Computed values

Ge2SeS [#11] was studied in r²SCAN+rVV10, where its net spin moment equals 0.0 μ_B/atom.